Simulation summary

Mg2Na2SbAs [#129], (2,2) superlattice | r²SCAN | direction-averaged lattice contribution to the thermal conductivity at 300 K 1.785 W/m-K | κph(300 K) perpendicular to the c axis 2.252 W/m-K | κL along the c axis at 300 K 0.852 W/m-K | direction-averaged lattice contribution to the thermal conductivity at 300 K with every element isotopically pure 1.843 W/m-K
Mg5ZnO6 [P-6m2], at 4 GPa | PET-OMat-S (machine-learned potential) | direction-averaged lattice contribution to the thermal conductivity at 300 K 30.11 W/m-K | κph(300 K) perpendicular to the c axis 27.98 W/m-K | κL along the c axis at 300 K 34.38 W/m-K | direction-averaged lattice contribution to the thermal conductivity at 300 K with every element isotopically pure 31.46 W/m-K
Zn2CdMgS4 [#38] | r²SCAN (remark: doubtful) | direction-averaged lattice contribution to the thermal conductivity at 300 K 6.492 W/m-K | direction-averaged lattice contribution to the thermal conductivity at 300 K with every element isotopically pure 6.650 W/m-K
Al5In3P6As2 [#160] | PBEsol (remark: doubtful) | direction-averaged lattice contribution to the thermal conductivity at 300 K 18.94 W/m-K | κL along the c axis at 300 K 9.190 W/m-K | direction-averaged lattice contribution to the thermal conductivity at 300 K with every element isotopically pure 18.97 W/m-K